Simulation summary

r²SCAN+rVV10 run on Rb2NaMnO4 [P21/m], (010) surface, 11.9 Å film finished: ionization potential = 3.80 eV